formula; space group; case; functional; result
YScIn2N4; C2/m; -1.2% biaxial strain in the (001) plane; r²SCAN; "strain-induced change in total energy 3.934 meV atom⁻¹; mean in-plane normal stress in the tension-positive convention -4.252 GPa"
chalcopyrite CdSnAs2; I-42d; -1% biaxial strain in the (100) plane; PET-OMat-S (machine-learned potential); "strain-induced change in total energy 0.973 meV atom⁻¹; mean in-plane normal stress in the tension-positive convention -0.560 GPa"
AlInWO6; P312; +2% biaxial strain in the (10-10) plane, other dimensions held; BEEF-vdW; "strain-induced change in total energy 11.87 meV atom⁻¹; mean in-plane normal stress in the tension-positive convention 8.785 GPa"
Cs3K2AgSb2; R-3m; -1.5% biaxial strain in the (0001) plane; GGA-PBEsol; "strain-induced change in total energy 2.326 meV atom⁻¹; mean in-plane normal stress in the tension-positive convention -0.640 GPa"
ordered Ge2.5Si0.5N4; F-43m; -0.75% biaxial strain in the (111) plane; r²SCAN; "strain-induced change in total energy 2.296 meV atom⁻¹; mean in-plane normal stress in the tension-positive convention -5.177 GPa"
MgLaScCd; F-43m; +1% uniaxial strain along [100]; SevenNet-0 (machine-learned potential); "strain-induced change in total energy 0.291 meV atom⁻¹; stress along the uniaxial loading direction (positive for tension) 0.346 GPa"
InGa2N3; P3m1; -1.2% biaxial strain in the (0001) plane; r²SCAN; "strain-induced change in total energy 4.464 meV atom⁻¹; mean in-plane normal stress in the tension-positive convention -4.533 GPa"
ordered AlP0.75As0.25; Amm2; -4.5% biaxial strain in the (010) plane; GGA-PBEsol; "strain-induced change in total energy 45.07 meV atom⁻¹; mean in-plane normal stress in the tension-positive convention -7.621 GPa"